First-principles data

Calculations on the (100) surface of CaTi2WO8 [C2/m] (10.5 Å film) with GGA-PBEsol yield an IP of 6.69 eV.
Calculations on the (010) surface of Cs4RhO4 [C2/m] (6.6 Å film) with HISS yield an IP of 3.14 eV.
With GGA-PBEsol, we obtain for a (10-10) film of CdSe (about 11 Å thick, with Te for the outermost Se) an IP of 5.10 eV.
Calculations on a (001)-oriented surface of inverse perovskite Ba3SiO (d_slab = 14.8 Å) with HSE06 yield an IP of 1.74 eV.
Calculations on the (110) surface of ScCuSnS3 [Cmc21] (7.2 Å film) with TM yield an IP of 5.00 eV.
Calculations on a 2D slab of Cu2MoSe4 (copper molybdenum selenide) [I-42m] (3L) with r2SCAN+rVV10 yield an IP of 5.47 eV.
Calculations on the (100) surface of CsCdInP2 [C2/m] (20.5 Å film) with r2SCAN+SOC yield an IP of 3.69 eV.
Calculations on a (11-20)-oriented surface of Al3BN2P2 [P3m1] (d_slab = 4.9 Å) with HSE06 yield an IP of 5.79 eV.